First-principles data

MnSnO3 (space group R3c), Ga substituting for Sn, 1 in 8 by PBEsol => substitution energy E$_{sub}$ -0.65 eV
Pt6ZnSn (space group P4/mmm), Ga substituting for Zn, 1 in 4 by PBEsol (remark: doubtful: it includes the strain energy of another functional's geometry) => substitution energy E$_{sub}$ -0.35 eV
wurtzite AlAs (space group P6$_{3}$mc, no. 186), substitutional P on the As site, 1 out of 24 by r2SCAN => substitution energy E$_{sub}$ -0.20 eV
YAl2 (space group Fd-3m), Ga substituting for Al, 1 in 16 by PBE => substitution energy E$_{sub}$ -0.10 eV
TaNbN2 (space group P-6), P substituting for N (next to 2 Nb and 3 Ta), 1 in 18 by PET-OMAD-S (machine-learned potential) => substitution energy E$_{sub}$ 3.69 eV
SnMoS$_{2}$Se$_{2}$ (space group P3m1, no. 156), substitutional Sb on the Sn site, 1 out of 4 by PBE+D3(BJ) => substitution energy E$_{sub}$ 0.42 eV
TaSiC$_{2}$ (space group P3m1, no. 156), substitutional As on the C site (next to 3 Si and 1 Ta), 1 out of 18 by PBE => substitution energy E$_{sub}$ 0.23 eV
CuO (space group P42/mmc), N substituting for O, 1 in 16 by LDA => substitution energy E$_{sub}$ 2.60 eV
Si$_{3}$C$_{2}$Ge (space group I$\bar{4}$m2, no. 119), substitutional Ga on the Si site (next to 4 C), 1 out of 15 by PBE => substitution energy E$_{sub}$ -0.08 eV
SnGe$_{7}$ (space group Amm2, no. 38), substitutional Sb on the Sn site, 1 out of 4 by MACE-MPA-0 (machine-learned potential) => substitution energy E$_{sub}$ 0.28 eV
NaAlI$_{4}$ (space group Pnma, no. 62), substitutional K on the Na site, 1 out of 4 by PBE (remark: doubtful: it includes the strain energy of another functional's geometry) => substitution energy E$_{sub}$ -0.58 eV
Si$_{5}$GeN$_{8}$ (space group Pm, no. 6), substitutional C on the N site (site 3 of 8), 1 out of 16 by MACE-MPA-0 (machine-learned potential) => substitution energy E$_{sub}$ 2.58 eV
δ-Al$_{3}$Ni$_{2}$ (space group P$\bar{3}$m1, no. 164), substitutional Zn on the Al site (11-fold site), 1 out of 18 by LDA (remark: doubtful: it includes the strain energy of another functional's geometry) => substitution energy E$_{sub}$ 0.86 eV
ZrTi2PdSi4 (space group Pm), Co substituting for Pd, 1 in 4 by PET-OMat-S (machine-learned potential) => substitution energy E$_{sub}$ 0.17 eV
VWN$_{2}$ (space group Pmm2, no. 25), substitutional Nb on the vanadium site, 1 out of 8 by PET-OMat-S (machine-learned potential) => substitution energy E$_{sub}$ 0.48 eV
BaAl$_{4}$ (space group I4/mmm, no. 139), substitutional Si on the Al site (5-fold site), 1 out of 20 by PBEsol => substitution energy E$_{sub}$ -0.13 eV
delafossite AgInO$_{2}$, substitutional Zn on the Ag site, 1 out of 7 by PBE+D3(BJ) (remark: doubtful: it includes the strain energy of another functional's geometry) => substitution energy E$_{sub}$ -0.66 eV
Ge$_{3}$Si (space group P6$_{3}$mc, no. 186), substitutional Al on the Ge site (next to 1 Ge and 3 Si), (0001)-oriented, in-plane biaxial strain of -1.6%, 1 of 24 sites doped by PBEsol => substitution energy E$_{sub}$ 0.49 eV
FePdSi$_{4}$ (space group R$\bar{3}$m, no. 166), substitutional Ni on the Pd site, 1 out of 4 by MACE-MPA-0 (machine-learned potential) => substitution energy E$_{sub}$ -0.48 eV
YInN$_{2}$ (space group P4/mmm, no. 123), substitutional Mg on the In site, 1 out of 8 by PET-MAD-S 1.6 (machine-learned potential) => substitution energy E$_{sub}$ -1.19 eV
Ti$_{2}$NbN$_{3}$ (space group P$\bar{3}$m1, no. 164), substitutional S on the N site (next to 6 Ti), 1 out of 12 by PBE => substitution energy E$_{sub}$ 2.34 eV
HfSn$_{2}$S$_{5}$Se (space group P3m1, no. 156), substitutional Cl on the Se site, 1 out of 4 by r2SCAN+D3(BJ) => substitution energy E$_{sub}$ -0.58 eV
Al$_{2}$PAs (space group P$\bar{3}$m1, no. 164), substitutional Sn on the Al site (site 2 of 5), 1 out of 24 by SevenNet-0 (machine-learned potential) => substitution energy E$_{sub}$ 1.21 eV
Ge3SiO8 (space group C2), Al substituting for Ge (site 2 of 2), 1 in 6 by PET-OMat-S (machine-learned potential) => substitution energy E$_{sub}$ -1.14 eV